Calculated properties

gas-phase reaction SiEt4 + H2O → SiEt3(OH) + C2H6; r2SCAN-D4//PBE0-D3(BJ); ΔrH(298 K) -107.0 kJ/mol
gas-phase reaction TaI5 + HF → TaFI4 + HI; ωB97M-V//PBE0-D3(BJ); ΔrH(298 K) -49.2 kJ/mol; Gibbs energy change on reaction at 298 K and 1 bar -54 kJ/mol; Gibbs energy change on reaction at 500 K and 1 bar -58 kJ/mol; Gibbs energy change on reaction at 700 K and 1 bar -63 kJ/mol
vapor-phase ligand metathesis of Ga(CH$_3$)$_3$ with AlI$_3$ giving Ga(CH$_3$)$_2$I and Al(CH$_3$)I$_2$; r2SCAN-D4//ωB97X-D3(BJ) (remark: not checked against measurements); reaction enthalpy ΔH$_r$ (298 K) -30.3 kJ/mol
the gas-phase reaction MoOCl4 → MoOCl3 + Cl; optB88-vdW//PBE0-D3(BJ); heat of reaction, ΔH, at 298 K 242.8 kJ/mol
the gas-phase reaction Al(CH2CHCH2)(N(CH3)2)2 → AlH(CH2CHCH2)(N(CH3)2) + CH3NCH2; RPBE//PBE0-D3(BJ) (remark: not checked against measurements); heat of reaction, ΔH, at 298 K 121.6 kJ/mol
gas-phase conversion of WF$_6$ to W(SiH$_3$)F$_5$ via silylation by Si$_2$H$_6$ with release of SiH$_3$F; PW6B95-D3(BJ)//ωB97X-D3(BJ) (remark: not checked against measurements); reaction enthalpy ΔH$_r$ (298 K) 32.0 kJ/mol
the gas-phase ligand exchange AlH(CH3)2 + SiH2Cl2 → AlH2(CH3) + SiHCl2CH3; PW6B95-D3(BJ)//ωB97X-D3(BJ) (remark: not checked against measurements); reaction enthalpy ΔH$_r$ (298 K) -14.0 kJ/mol
gas-phase reaction Al(CH3CH(CH3)O)(N(CH3)2)2 → AlH(CH3CH(CH3)O)(N(CH3)2) + CH3NCH2; ωB97M-V//PBE0-D3(BJ) in PySCF (remark: not checked against measurements); heat of reaction, ΔH, at 298 K 165.4 kJ/mol
gas-phase reaction Cu(hfac) + H2O → Cu(OH) + Hhfac, hfac: hexafluoroacetylacetonato; CCSD(T)//PBE0-D3(BJ) (remark: not checked against measurements; a large T1 diagnostic); ΔrH(298 K) 150.4 kJ/mol
bimolecular gas-phase abstraction step H + GeH$_4$ → GeH$_3$ + H$_2$; ωB97M-V//ωB97X-D3(BJ); reaction enthalpy ΔH$_r$ (298 K) -76.4 kJ/mol; ΔG$_{rxn}$ (100 °C, 1 bar) -87.1 kJ/mol; ΔG$_{rxn}$ (200 °C, 1 bar) -90.1 kJ/mol; ΔG$_{rxn}$ (300 °C, 1 bar) -93.0 kJ/mol; ΔG$_{rxn}$ (400 °C, 1 bar) -95.9 kJ/mol
gas-phase reaction Ga(vinyl)3 → GaH(vinyl)2 + C2H2; PBE0-D3(BJ) (remark: not checked against measurements); ΔrH(298 K) 187.4 kJ/mol; ΔS$_{rxn}$ at 298 K and 1 bar 143 J/(mol K)
gas-phase reaction MoO2Br2 + SiH3OH → MoO(OSiH3)(OH)Br2, second reactant: a molecular model of a lone silanol, in its smallest model; surface modeled: silica; CCSD(T)//ωB97X-D3(BJ) (remark: not checked against measurements); reaction enthalpy ΔH$_r$ (298 K) -3.4 kJ/mol
vapor-phase ligand metathesis of NbF$_5$ with TiCl$_4$ giving NbClF$_4$ and TiCl$_3$F; CCSD(T)//ωB97X-D3(BJ) (remark: not checked against measurements); reaction enthalpy ΔH$_r$ (298 K) 11.1 kJ/mol
gas-phase reaction Al(acac)I2 → Al(acac)I + I, acac: acetylacetonate; r2SCAN+rVV10//PBE0-D3(BJ) (remark: not checked against measurements); heat of reaction, ΔH, at 298 K 353.1 kJ/mol
gas-phase reaction BH2OCH(CH2N(CH3)2)(CH3) → CH3CHCHN(CH3)CH3 + BH2OH; ωB97M(2)//PBE0-D3(BJ) (remark: not checked against measurements); heat of reaction, ΔH, at 298 K 92.7 kJ/mol
bimolecular gas-phase addition step SiH$_4$ + MoO$_2$I$_2$ → Mo(SiH$_3$O)(OH)I$_2$; r2SCAN-D4//ωB97X-D3(BJ) (remark: not checked against measurements); reaction enthalpy ΔH$_r$ (298 K) -42.4 kJ/mol
gas-phase reaction SiHF3 → SiF3 + H; r2SCAN-D4//PBE0-D3(BJ) (remark: not checked against measurements); heat of reaction, ΔH, at 298 K 398.3 kJ/mol
gas-phase reaction Mo(cyclo[CH2CHCHCHCHCHCH])(CO)2 + Si(OH)(NH2)3 → MoH(cyclo[CH2CHCHCHCHCHCH])(OSi(NH2)3)(CO)2, second reactant: a molecular model of a silanol on nitride; surface modeled: silicon nitride; PBE0-D3(BJ)//ωB97X-D3(BJ) (remark: not checked against measurements); reaction enthalpy ΔH$_r$ (298 K) -46.5 kJ/mol
the gas-phase reaction Al(C2H5)2Br → Al(C2H5)Br + C2H5; r2SCAN+rVV10//PBE0-D3(BJ) (remark: not checked against measurements); heat of reaction, ΔH, at 298 K 288.8 kJ/mol
gas-phase reaction Si(CH3)3(OH) → Si(CH2)(CH3)2 + H2O; CCSD(T)//PBE0-D3(BJ) (remark: not checked against measurements); heat of reaction, ΔH, at 298 K 311.6 kJ/mol
gas-phase reaction TeH(SiMe3) → Te + SiHMe3; ωB97M(2)//PBE0-D3(BJ) (remark: not checked against measurements; spin-orbit coupling is treated only roughly); ΔrH(298 K) 170.8 kJ/mol
gas-phase reaction HfCp2Cl2 → HfCpCl2 + Cp; PBE0-D3(BJ) (remark: not checked against measurements); heat of reaction, ΔH, at 298 K 374.1 kJ/mol; ΔS$_{rxn}$ (298 K, 1 bar) 221 J/(mol K)
gas-phase conversion of InF$_3$ to In(NH$_2$NH)F$_2$ via protonolysis by N$_2$H$_4$ with release of HF; PBE0-D3(BJ)//ωB97X-D3(BJ); reaction enthalpy ΔH$_r$ (298 K) 26.9 kJ/mol
gas-phase reaction CHCCHCHCCH → CHCCCCCH + H2; CCSD(T)//PBE0-D3(BJ) (remark: not checked against measurements); heat of reaction, ΔH, at 298 K 161.5 kJ/mol
the gas-phase oxidative addition Ir(C2H4)Cp + HI → IrH(C2H4)CpI; PBE0-D3(BJ)//ωB97X-D3(BJ) (remark: the same calculation in ωB97M-V missed its lab check on transition metals' reaction enthalpies); reaction enthalpy ΔH$_r$ (298 K) -232.9 kJ/mol
the gas-phase reaction TiCp(OiPr)3 → TiCpH(OiPr)2 + Me2CO; PBE0-D3(BJ) (remark: not checked against measurements); ΔrH(298 K) 179.5 kJ/mol; ΔS$_{rxn}$ at 298 K and 1 bar 185 J/(mol K)
gas-phase reaction Rh(EtCp)(chd) + NH3 → Rh(NH2)(chd) + EtCpH, chd: 1,3-cyclohexadiene; ωB97M(2)//PBE0-D3(BJ) (remark: not checked against measurements); ΔrH(298 K) 227.9 kJ/mol
gas-phase reaction BHBr2 → BBr2 + H; optB88-vdW//PBE0-D3(BJ) (remark: not checked against measurements); heat of reaction, ΔH, at 298 K 421.4 kJ/mol
the gas-phase reaction SiMe4 + H2O → SiMe3(OH) + CH4; r2SCAN-D4//PBE0-D3(BJ); ΔrH(298 K) -105.7 kJ/mol
the gas-phase reaction IrCl(cod) + SiH4 → IrH(cod) + SiH3Cl, cod: 1,5-cyclooctadiene; PBE0-D3(BJ) (remark: not checked against measurements); ΔrH(298 K) 51.0 kJ/mol; ΔS$_{rxn}$ at 298 K and 1 bar 16 J/(mol K)
the gas-phase reaction AlCp → Al + Cp; CCSD(T)//PBE0-D3(BJ) (remark: not checked against measurements); heat of reaction, ΔH, at 298 K 388.2 kJ/mol
gas-phase reaction Hf(CH3)2Cp2 + cyclo[OSiH2OSiH2] → Hf(OSiH2OSiH2(cyclo[CHCHCHCHCH]))(CH3)2Cp, second reactant: a molecular model of a siloxane ring of two Si; surface modeled: silica; PW6B95-D3(BJ)//ωB97X-D3(BJ) (remark: not checked against measurements); reaction enthalpy ΔH$_r$ (298 K) -51.4 kJ/mol